First-principles data

compound & symmetry & method & remark & result & expt. \\
\hline
orthorhombic BaHfTe$_{3}$ & Pnma & HSE06 & - & calculated minimum direct band gap 0.87 eV; calculated SOC-corrected band gap 0.49 eV & - \\
hexagonal Na$_{3}$BSe$_{3}$ & P6$_{3}$/m & HSE06 & - & calculated minimum direct band gap 3.36 eV; mass density 2.85 g/cm3; energy above the convex hull of competing phases 27 meV per atom & - \\
Sr4Dy2NiAl2O11 & Immm & HSE06 & 4f levels left out & calculated minimum direct band gap 4.08 eV & - \\
AgMg2InTe4 & I-42m & HSE06 & - & calculated minimum direct band gap 2.06 eV & - \\
Ca3GeN3 & R-3 & HSE06 & - & calculated minimum direct band gap 1.66 eV & - \\
rhombohedral PbHfCl$_{6}$ & R-3 & HSE06 & - & calculated minimum direct band gap 4.48 eV; calculated SOC-corrected band gap 3.82 eV & - \\
Cs2GeTe3 & P-1 & HSE06 & - & calculated minimum direct band gap 1.73 eV; mass density 4.13 g/cm3 & - \\
TeSeO4 & C2 & HSE06 & - & calculated minimum direct band gap 5.14 eV; calculated SOC-corrected band gap 4.30 eV; mass density 4.94 g/cm3; energy above the convex hull of competing phases 77 meV per atom & TeSeO4 (Cc): density 4.927 g/cm³ (X-ray diffraction) \\
tetragonal Sr$_{2}$MgH$_{4}$F$_{2}$ & I4/mmm & HSE06 & - & calculated minimum direct band gap 2.72 eV & - \\
orthorhombic La$_{4}$Al$_{4}$Ge$_{6}$Si$_{12}$O$_{13}$ & Immm & HSE06 & - & calculated minimum direct band gap 1.27 eV & - \\
orthorhombic Ho$_{2}$HfO$_{2}$N$_{2}$ & Pbam & HSE06 & 4f levels left out & calculated minimum direct band gap 2.22 eV & - \\
PtPo7O16 & C2/c & HSE06 & - & calculated minimum direct band gap 3.01 eV & - \\
tetragonal Li$_{2}$BeSiS$_{4}$ & I-42m & HSE06 & - & calculated minimum direct band gap 3.89 eV; mass density 2.12 g/cm3; energy above the convex hull of competing phases 50 meV per atom & - \\
α-strontium cyanamide & - & HSEsol & - & calculated minimum direct band gap 5.45 eV; calculated SOC-corrected band gap 4.77 eV; mass density 3.26 g/cm3; energy above the convex hull of competing phases -367 meV per atom & - \\
cubic ordered In$_{0.25}$Al$_{0.75}$As & P-43m & HSE06 & - & calculated minimum direct band gap 2.18 eV; calculated SOC-corrected band gap 2.06 eV; mass density 4.26 g/cm3; energy above the convex hull of competing phases 12 meV per atom & - \\
rhombohedral MnAl$_{3}$Sb$_{3}$Se & R3m & HSE06 & - & calculated minimum direct band gap 1.67 eV; energy above the convex hull of competing phases 27 meV per atom & - \\
trigonal CuBe$_{3}$AlO$_{5}$ & P3m1 & r2SCAN+U & - & calculated minimum direct band gap 3.36 eV & - \\
hexagonal zinc metatitanate & - & HSE06 & - & calculated minimum direct band gap 4.79 eV & band gap 3.1 eV \\
SrIrO3 & Cmcm & HSE06 & - & calculated minimum direct band gap 0.76 eV & - \\
rhombohedral nitrogen trifluoride (NF$_{3}$) & R3m & HSE06+D3 & - & calculated minimum direct band gap 9.32 eV; mass density 1.67 g/cm3; energy above the convex hull of competing phases -474 meV per atom & - \\
monoclinic CaNiSi$_{2}$O$_{6}$ & C2/c & r2SCAN+U & - & calculated minimum direct band gap 4.77 eV & - \\
baddeleyite-type scandium oxyfluoride & - & HSE06 & - & calculated minimum direct band gap 6.53 eV & - \\
tetragonal LiAlSiS$_{4}$ & I-4 & HSE06 & - & calculated minimum direct band gap 4.28 eV & - \\
tetragonal Li$_{2}$CaYPd$_{2}$SnSb & P-4m2 & r2SCAN+rVV10 & - & calculated minimum direct band gap 0.48 eV & - \\